First-principles data

* ZnGa2O4 (space group Imma), neutral zinc vacancy (VZn), 28-atom supercell: r2SCAN highest spin magnetic moment among all atomic sites 0.255 μ_B
* Na3CoO2 (space group P42/mnm), (100) surface, 9.3 Å film: HISS highest spin magnetic moment among all atomic sites 1.864 μ_B
* AgCN4H4 (space group P-1), neutral hydrogen vacancy (VH) (site 3 of 4), 40-atom supercell: MVS (remark: doubtful: differences from other cells or methods may come from unequal k-meshes, smearings or other settings) highest spin magnetic moment among all atomic sites 0.425 μ_B
* CoCuF6 (space group C2/m), substitutional cadmium on the copper site (CdCu), 1-in-4 replacement: HSE06 highest spin magnetic moment among all atomic sites 3.264 μ_B
* CuCr4AlSe8 (space group F-43m): mBJ highest spin magnetic moment among all atomic sites 2.866 μ_B
* Rb4RhO4 (space group C2/m): SCAN highest spin magnetic moment among all atomic sites 1.627 μ_B, median of the energy distribution of optical transitions 5.905 eV
* Sc3CoZn2(110) slab (space group P4/mmm), 6.8 Å slab: PBEsol (remark: doubtful) highest spin magnetic moment among all atomic sites 0.000 μ_B
* Ba2TiRuO6 (space group P4/mmm): HSEsol highest spin magnetic moment among all atomic sites 1.119 μ_B
* KOsF6(11-20) slab (space group R-3), 3.8 Å slab: optPBE-vdW highest spin magnetic moment among all atomic sites 2.196 μ_B
* ZrTiSn(100) slab (space group I4/mmm), 5.9 Å slab: PBEsol (remark: doubtful) highest spin magnetic moment among all atomic sites 1.004 μ_B
* Mn3Ir(111) slab (space group Pm-3m), 4.1 Å slab: v2-sregTM (remark: doubtful: the cells may be in different spin or electronic states, so their differences needn't come from the stated change) highest spin magnetic moment among all atomic sites 0.005 μ_B
* SrRuOsO6 (space group P312): PBEsol (remark: doubtful) highest spin magnetic moment among all atomic sites 0.753 μ_B
* CuBS2 (space group I-42d), substitutional rhenium on the copper site (ReCu), with 10% rhenium: PBEsol (remark: doubtful: differences from other cells or methods may come from unequal k-meshes, smearings or other settings) highest spin magnetic moment among all atomic sites 0.754 μ_B
* ZnAg11Nb4S16 (space group I-42m): r2SCAN+D3(BJ)-ATM highest spin magnetic moment among all atomic sites 0.286 μ_B
* EuCl2(010) slab (space group Pnma), 6.6 Å slab: PBEsol highest spin magnetic moment among all atomic sites 6.872 μ_B
* Pd9NiSn2 (space group P4/mmm), Pb substituting for Sn, 1 in 4: HSE06 (remark: doubtful) highest spin magnetic moment among all atomic sites 1.492 μ_B